DFT results

At the PBEsol level, monoclinic Ge<sub>2</sub>STe (space group Cm, #8) (-1% equibiaxial strain in (001)) shows a longest Te–X distance (X = first-shell neighbor) of 3.081 angstrom and a strain along the (001) plane normal of 0.785 %.
According to r2SCAN, MgHg3SSe2Te (space group Cm) (+1.2% biaxial strain in the (100) plane) has a longest Te–X distance (X = first-shell neighbor) of 2.821 angstrom and a strain along the (100) plane normal of -1.063 %.